Calculated properties

| compound | system | method | remark | minimum energy thermochemically required for the reaction at 0 K [eV] |
|---|---|---|---|---|
| electron-impact ion-pair formation from gas-phase SnH3Cl giving SnH3⁺ and Cl⁻ | - | CCSD(T)//ωB97X-D3(BJ) | not checked against measurements | 8.03 |
| the gas-phase dissociative electron attachment e⁻ + Zr(MeCp)Me(OMe) → Zr(MeCp)(OMe)⁻ + CH3 | - | ωB97M-V//ωB97X-D3(BJ) | not checked against measurements; a ground state's spin is unsure | 2.68 |
| gas-phase dissociative ionization e⁻ + HfF4(NCMe) → HfF3(NCMe)⁺ + F + 2 e⁻ | NCMe: acetonitrile | ωB97M-V//ωB97X-D3(BJ) | not checked against measurements | 12.37 |
| gas-phase dissociative electron attachment e⁻ + TiCl3(acac) → TiCl2(acac)⁻ + Cl | acac: acetylacetonato | PBE0-D3(BJ)//ωB97X-D3(BJ) | not checked against measurements; a ground state's spin is unsure | 1.52 |